Within DD-r²SCAN, a complex of a missing O atom and C replacing Al in α-aluminum oxide (spin-polarized, total moment 0 μB at charge state +1 and 1 μB at charge state 0, not the lowest-energy structure but a metastable one at charge state 0) (remark: one charge is never the lowest (negative U); such values missed their lab check) is found to have an E_em for electron capture at q = +1 (vertical, if radiative) of 2.72 eV, an E_abs for electron photoemission to the conduction band from q = 0 (vertical) of 6.19 eV, a vertical optical emission energy, defect to valence band, charge 0 before capture of 3.96 eV and a vertical optical transition energy for hole ionization at q = +1 of 7.43 eV.